First-principles data

| compound | symmetry | system | theory | remark | a<sub>iso</sub>(¹¹⁹Sn) [MHz] | ¹¹⁹Sn dipolar hyperfine coupling T (A∥ = a<sub>iso</sub> + 2T) [MHz] |
|---|---|---|---|---|---|---|
| rutile SnO2 | P42/mnm | Cd on Sn's site, charge +1, spin 3/2, about C1 symmetry, nucleus: Sn with 6 O at 2.05 to 2.07 Å, 3.77 Å from the atom with the most spin, mean of 2 alike | PBEsol on HSE06 geometries | another electronic state than HSE06's; the isotropic part lacks core polarization | 28.6 | -1.21 |